{"formula": "ZnYPd2", "sg": "P4/mmm", "xc": "HSE06", "lowest optical phonon at the zone centre (negative if imaginary) [cm⁻¹]": 100.9}
{"formula": "SrMgZn2F8", "sg": "Cmmm", "case": "+0.8% biaxial strain in the (001) plane", "xc": "r2SCAN", "lowest optical phonon at the zone centre (negative if imaginary) [cm⁻¹]": 14.48, "mean electronic relative permittivity": 2.188, "long-wavelength refractive index (mean over directions)": 1.479}
{"formula": "Ba2SrTe3", "sg": "P-3m1", "xc": "PBEsol", "lowest optical phonon at the zone centre (negative if imaginary) [cm⁻¹]": 56.78, "mean lattice thermal conductivity at 300 K [W/(m K)]": 5.490, "lattice thermal conductivity across the c axis at 300 K [W/(m K)]": 5.460, "lattice thermal conductivity along the c axis at 300 K [W/(m K)]": 5.550, "mean lattice thermal conductivity at 300 K with a single isotope of each element [W/(m K)]": 5.622}
{"formula": "RbK5P2", "sg": "P3m1", "case": "-0.75% biaxial strain in the (0001) plane", "xc": "r2SCAN", "lowest optical phonon at the zone centre (negative if imaginary) [cm⁻¹]": 52.24}
{"formula": "Sc3GaO", "sg": "Pm-3m", "case": "on the lattice of Sc3FeO", "xc": "BEEF-vdW", "lowest optical phonon at the zone centre (negative if imaginary) [cm⁻¹]": 144.0}
{"formula": "Ca3Ga2O6", "sg": "I4/mmm", "case": "at 9 gigapascals", "xc": "r²SCAN+D3(BJ)-ATM", "lowest optical phonon at the zone centre (negative if imaginary) [cm⁻¹]": 103.2, "mean electronic relative permittivity": 3.697, "long-wavelength refractive index (mean over directions)": 1.923, "birefringence (extraordinary less ordinary index)": -0.028}
{"formula": "Ag3BiTe4", "sg": "C2/m", "xc": "HSE06", "lowest optical phonon at the zone centre (negative if imaginary) [cm⁻¹]": -46.96}
{"formula": "AlCs2ScTe4", "sg": "C2", "xc": "SOGGA11", "remark": "doubtful: it relaxed to a cell whose proportions differ from the given one's by over 8%", "lowest optical phonon at the zone centre (negative if imaginary) [cm⁻¹]": 16.49, "mean electronic relative permittivity": 3.315, "long-wavelength refractive index (mean over directions)": 1.821}